Simulation summary

Formula	Space group	Case	Theory	Remark	Result
interstitial H in amorphous In-Sn-Zn oxide (In:Sn:Zn = 1:1:1)	-	150-atom sample no. 5	HISS	a learned potential made the glass; not checked against measurements	+1/-1 charge-state transition level measured downward from the CBM (each charge at its preferred site, non-hydride configurations excluded at -1) -0.72 eV; (+1/-1) charge transition level below the conduction band minimum, between the most stable site of each charge state -0.31 eV
α-Al2O3	R-3c	interstitial Ru, charge +1, spin 1/2, about Ci symmetry, nucleus: Al with 6 O at 1.82 to 1.99 Å, 3.73 Å from the atom with the most spin, mean of 2 alike	r2SCAN on HSE06 geometries	-	quadrupole coupling constant CQ(²⁷Al) -5.38 MHz; integrated spin magnetization in the atom's Voronoi volume 0.004 electrons
unmodified cobalt (0001)	-	ordered monolayer of the thiol C12H26S (R-SH → RS* + ½ H2, R = dodecyl), molecules packed at 4.76 per nm², 1 to a cell	BEEF-vdW on rev-vdW-DF2 geometries	not checked against measurements	reaction energy per molecule relative to the uncoated surface and gas-phase molecules (negative = favorable) -1.89 eV; φ (uncoated substrate) 5.13 eV
α-cristobalite SiO2(101) slab bearing 4.9 single silanols (≡Si-OH) per square nanometer of surface	-	band of the O-H stretch of weakly hydrogen-bonded OH bonded to Si (2 modes per cell) at the reacting site after the step O-MoCl4* + SiH4 → O-MoHCl3* + SiH3Cl (earlier: MoCl5 binds at O-H and loses Cl as HCl), supercell cross-section 1.6 nm²	r2SCAN+rVV10	noisy force constants; the product may have lower forms	Cartesian interatomic force constant along the bond 47.8 eV/Å²
gaseous MoCl3(OEt)	-	name: trichloro(ethoxo)molybdenum	binary-encounter-Bethe (BEB) theory on G0W0 levels//ωB97X-D3(BJ)	not checked against measurements	⟨σ_ion v⟩ for Maxwellian electrons at kT_e = 2 eV 5.2e-16 m³/s; ⟨σ_ion v⟩ for Maxwellian electrons at kT_e = 3 eV 4.4e-15 m³/s; ⟨σ_ion v⟩ for Maxwellian electrons at kT_e = 5 eV 3e-14 m³/s; ⟨σ_ion v⟩ for Maxwellian electrons at kT_e = 10 eV 1.6e-13 m³/s
amorphous InGaZnO_x (In/Ga/Zn molar ratio 5/1/6)	-	In atom (bonded to 5 O at 2.07 to 2.29 Å), quenched sample no. 5, free of defects	r2SCAN	such values missed their lab check, which had only other elements; a learned potential made the glass	¹¹⁵In nuclear quadrupole coupling constant (C_Q) -243 MHz; ηQ 0.48
Ni(CH3CH(CH2)CH3)(tmeda)Cl adsorbed on Al-terminated NiAl(100)	-	tmeda: tetramethylethylenediamine	rev-vdW-DF2	this method missed its lab check; some starts fell apart, so it may be short-lived	formation energy (reference states: Ni(s), CH4(g), NH3(g), HCl(g), H2(g)) 6.33 eV
GaN	-	Pd_Ga, charge 0, spin 3/2, about C3v symmetry, nucleus: Ga with 4 N at 1.93 to 1.95 Å, 3.21 Å from the atom with the most spin, mean of 6 alike	DD-PBE0 on HSE06 geometries	the isotropic part lacks core polarization	gallium-69 contact hyperfine constant -7.48 MHz; anisotropic part (A∥ − a_iso)/2 of the ⁶⁹Ga hyperfine interaction -0.72 MHz